First-principles data

When Y2NiSb2 (No. 194) is calculated with r2SCAN meta-GGA, the L* is 71, the a* is 3, the CIE b* is 2 and the CIELAB chroma C* is 4.
We ran r2SCAN meta-GGA on K4Al2Nb11O20F (I4/mmm) and found that its formation energy is -2.68 eV atom⁻¹.
When Mg6AgZn (I4/mmm) is calculated with r2SCAN meta-GGA, the formation energy is -0.06 eV atom⁻¹.
When Zn2Ga4Al3 (No. 156) is calculated with r2SCAN meta-GGA, the free-carrier plasma frequency is 10.04 eV, the root mean square (RMS) electron velocity on the Fermi surface is 13.4 ×10⁵ m/s, the bulk resistivity × electron mean free path is 6.94 ×10⁻¹⁶ Ω m², the ω_p,min is 9.97 eV, the maximum plasma frequency is 10.17 eV and the ρλ along the most favorable axis is 6.86 ×10⁻¹⁶ Ω m².